Computed values

barium monoferrite (Fe2BaS4) by r²SCAN+rVV10 -> shear modulus 19 GPa, Young's modulus 49 GPa
orthorhombic LuGd3S6 (space group Pmma) by r²SCAN+rVV10 -> shear modulus 25 GPa, Young's modulus 68 GPa
TbRhBi (space group P63mc) by r²SCAN -> shear modulus 30 GPa, Young's modulus 81 GPa
hexagonal MgEuSi (space group P-62m) by r²SCAN -> shear modulus 40.6 GPa, Young's modulus 96 GPa
cubic GaTaCo2 (space group Fm-3m) by r²SCAN -> shear modulus 106 GPa, Young's modulus 275 GPa
antiperovskite SnLa3N by r²SCAN -> shear modulus 44 GPa, Young's modulus 111 GPa
A15 AuNb3 by PBE -> shear modulus 62.4 GPa, Young's modulus 168 GPa
LiGaO2 (space group Pna21) by r²SCAN -> shear modulus 51 GPa, Young's modulus 129 GPa
tetragonal Cu2BaGe2 (space group I4/mmm), spin-unpolarized by r²SCAN -> shear modulus 36 GPa, Young's modulus 91 GPa
cubic CdSe (space group F-43m) by r²SCAN -> shear modulus 15 GPa, Young's modulus 42 GPa [experiment: CdSe (F-43m): Young's modulus 53 GPa (film, on GaSb (211)B substrate, nanoindentation); CdSe (P63mc): shear modulus 15.3 GPa]
orthorhombic CoRe2B2 (space group Immm) by r²SCAN -> shear modulus 173 GPa, Young's modulus 450 GPa
Yb3BiN (space group Pm-3m) by r²SCAN -> shear modulus 50 GPa, Young's modulus 121 GPa